DFT results

K3NpO2F5 (I41/amd) by r2SCAN+U => K 3p orbital occupancy per atom 6.0, band center ε_3p − E_VBM of occupied K states -10.99 eV, Np 6d orbital occupancy per atom 1.5, band center ε_6d − E_VBM of occupied Np states -3.48 eV, Np 5f orbital occupancy per atom 3.5, band center ε_5f − E_VBM of occupied Np states -1.64 eV
Mg2Rh4Zn2B (I4/mmm) by r2SCAN meta-GGA => Rh 4d orbital occupancy per atom 8.6, band center ε_4d − E_F of occupied Rh states -2.20 eV, Zn 3d orbital occupancy per atom 9.9, band center ε_3d − E_F of occupied Zn states -7.28 eV, B 2p orbital occupancy per atom 2.6, band center ε_2p − E_F of occupied B states -4.61 eV
yttrium silver mercury fluoride YAgHg2F8 (I422) by r2SCAN meta-GGA => F 2p orbital occupancy per atom 5.7, band center ε_2p − E_VBM of occupied F states -4.01 eV
C12H14CdN4O6 (P-1) by r2SCAN+rVV10 => N 2p orbital occupancy per atom 3.5, band center ε_2p − E_VBM of occupied N states -4.13 eV, H 1s orbital occupancy per atom 0.6, band center ε_1s − E_VBM of occupied H states -5.43 eV